First-principles data

Q: What does r²SCAN+D4+SOC give for La₆NSe₃S₂(010) surface (C2/m) (thickness t = 12.3 Å)?
A: The density of states within about 0.2 eV of the Fermi energy is 0.507 states/eV per atom.

Q: What does HSEsol give for Sc₃Zn₂Ga(110) surface (P4/mmm) (thickness t = 7.0 Å)?
A: The density of states within about 0.2 eV of the Fermi energy is 0.672 states/eV per atom.

Q: What does hybrid DFT (HSE06) give for the (001) surface of Ti5WRu6 (Immm) (6.5 Å film) (remark: doubtful)?
A: The density of states within about 0.2 eV of the Fermi energy is 0.567 states/eV per atom.

Task: estimate the DFT (r2SCAN) result for Ca₆AgGa₅(010) surface (Cmmm) (thickness t = 15.3 Å) (remark: doubtful).
Answer: density of states within about 0.2 eV of the Fermi energy 0.468 states/eV per atom

Task: estimate the r²SCAN+rVV10 result for Pt₂Ni(001) surface (I4₁/amd) (thickness t = 5.7 Å).
Answer: density of states within about 0.2 eV of the Fermi energy 1.084 states/eV per atom, near-EF spin polarization -58.29 % and maximum local spin moment 1.069 μ_B

Task: estimate the DFT (PBEsol) result for La₆ZnIn(100) surface (I4/mmm) (thickness t = 5.3 Å).
Answer: density of states within about 0.2 eV of the Fermi energy 1.665 states/eV per atom

Task: estimate the mBEEF result for Cr₃Si₄(110) surface (I4/mmm) (thickness t = 4.3 Å).
Answer: density of states within about 0.2 eV of the Fermi energy 0.451 states/eV per atom, near-EF spin polarization -13.50 % and maximum local spin moment 1.922 μ_B

Task: estimate the DFT (r2SCAN) result for Ni₈Cu (I4/mmm).
Answer: density of states within about 0.2 eV of the Fermi energy 1.324 states/eV per atom, near-EF spin polarization -77.34 % and maximum local spin moment 0.751 μ_B

Task: estimate the BEEF-vdW result for the (001) surface of Ta2WMn (Pmma) (8.8 Å film).
Answer: density of states within about 0.2 eV of the Fermi energy 0.815 states/eV per atom

Q: What does DFT (PBEsol) give for TaPtCuZn(110) surface (F4̄3m) (thickness t = 8.7 Å)?
A: The density of states within about 0.2 eV of the Fermi energy is 0.706 states/eV per atom.

Q: What does rVV10 give for Au₂Sb (P6₃/mmc)?
A: The density of states within about 0.2 eV of the Fermi energy is 0.333 states/eV per atom.

Q: What does DFT (PBEsol) give for TiW3 (Fm-3m)?
A: The density of states within about 0.2 eV of the Fermi energy is 0.773 states/eV per atom and the average Fermi velocity is 5.909 10⁵ m/s.

Task: estimate the DFT (r2SCAN) result for Ti₄RuAlN₂(112̄0) surface (P6̄m2) (thickness t = 4.4 Å).
Answer: density of states within about 0.2 eV of the Fermi energy 0.725 states/eV per atom

Task: estimate the hybrid DFT (HSE06) result for a (100)-oriented film of TiCoPtGa (slab thickness of about 10 Å).
Answer: density of states within about 0.2 eV of the Fermi energy 0.487 states/eV per atom

Q: What does DFT (PBEsol) give for Ti₆Ni₂N(100) surface (C2/m) (thickness t = 20.1 Å)?
A: The density of states within about 0.2 eV of the Fermi energy is 1.059 states/eV per atom.

Task: estimate the DFT (r2SCAN) result for Nb₂W₂Mo(110) surface (Fmm2) (thickness t = 6.5 Å).
Answer: density of states within about 0.2 eV of the Fermi energy 0.967 states/eV per atom

Task: estimate the DFT (r2SCAN) result for the (110) surface of MgMnAu2 (Fm-3m) (9.0 Å film) (remark: doubtful).
Answer: density of states within about 0.2 eV of the Fermi energy 0.420 states/eV per atom

Q: What does DFT (r2SCAN) give for NbInS₂(112̄0) surface (P6̄m2) (thickness t = 9.8 Å) (remark: doubtful)?
A: The density of states within about 0.2 eV of the Fermi energy is 0.354 states/eV per atom.

Q: What does TM give for Hf₂NbAl(010) surface (Cmcm) (thickness t = 9.9 Å)?
A: The density of states within about 0.2 eV of the Fermi energy is 1.199 states/eV per atom.

Task: estimate the hybrid DFT (HSE06) result for HfAuCuIn(110) surface (F4̄3m) (thickness t = 4.6 Å).
Answer: density of states within about 0.2 eV of the Fermi energy 0.494 states/eV per atom

Q: What does HSE12s give for the (100) surface of BaZn3Ga (I4mm) (9.0 Å film) (remark: doubtful)?
A: The density of states within about 0.2 eV of the Fermi energy is 0.526 states/eV per atom.

Q: What does DFT (r2SCAN) give for Y₂PTe(112̄0) surface (P6₃/mmc) (thickness t = 8.1 Å)?
A: The density of states within about 0.2 eV of the Fermi energy is 0.488 states/eV per atom.

Q: What does DFT (PBEsol) give for MgScZr2 (Pmm2)?
A: The density of states within about 0.2 eV of the Fermi energy is 1.022 states/eV per atom, the average Fermi velocity is 2.233 10⁵ m/s, the G_Hill is 33.68 GPa, the Young's modulus (Voigt–Reuss–Hill average) is 86.33 GPa, the νH is 0.282 and the longitudinal sound speed in the polycrystalline material is 4.876 km/s.

Task: estimate the WC+SOC result for SnTe₃ (P4/mmm).
Answer: density of states within about 0.2 eV of the Fermi energy 0.515 states/eV per atom

Task: estimate the rMS-RPBEl result for Mg₅Rh₆Sn(010) surface (Cmmm) (thickness t = 19.7 Å) (remark: doubtful).
Answer: density of states within about 0.2 eV of the Fermi energy 0.458 states/eV per atom

Task: estimate the DFT (PBEsol) result for Ca₂Rh₆B(111) surface (Fm3̄m) (thickness t = 4.7 Å).
Answer: density of states within about 0.2 eV of the Fermi energy 1.254 states/eV per atom

Q: What does DFT (r2SCAN) give for the (101) surface of RuNi2Ga3 (P4/mmm) (8.4 Å film)?
A: The density of states within about 0.2 eV of the Fermi energy is 0.508 states/eV per atom.

Q: What does hybrid DFT (HSE06) give for Ba₃Zn₂Ge₄(001) surface (C2/m) (thickness t = 8.9 Å)?
A: The density of states within about 0.2 eV of the Fermi energy is 0.381 states/eV per atom.

Task: estimate the DFT (PBEsol) result for the (10-11) surface of Rh4Co (R-3m) (9.2 Å film).
Answer: density of states within about 0.2 eV of the Fermi energy 1.560 states/eV per atom, near-EF spin polarization -9.44 % and maximum local spin moment 1.806 μ_B

Task: estimate the TASK result for MoFe₄(001) surface (I4/mmm) (thickness t = 14.5 Å) (remark: doubtful).
Answer: density of states within about 0.2 eV of the Fermi energy 0.647 states/eV per atom, near-EF spin polarization -34.76 % and maximum local spin moment 3.314 μ_B

Task: estimate the DFT (PBEsol) result for Mn₂ZrGe₂ (I4/mmm).
Answer: density of states within about 0.2 eV of the Fermi energy 0.446 states/eV per atom, near-EF spin polarization 8.12 %, G_Hill 70.48 GPa, Young's modulus (Voigt–Reuss–Hill average) 184.4 GPa, elastic stiffness constant C11 210.0 GPa and elastic stiffness constant C12 159.1 GPa

Task: estimate the hybrid DFT (HSE06) result for La₃NTeSe(010) surface (P2₁/m) (thickness t = 8.4 Å).
Answer: density of states within about 0.2 eV of the Fermi energy 0.504 states/eV per atom